When ClK10N3 (No. 187) is calculated with PBEsol, the average DOS within approximately ±0.4 eV of the Fermi level is 0.500 states/eV per atom.